Calculated properties

## Zr2Se3Te (P3m1, trigonal), on the lattice of Pt2Se3Te
vdW-DF-cx results
density of states within about 0.2 eV of the Fermi level: 0.290 states/eV per atom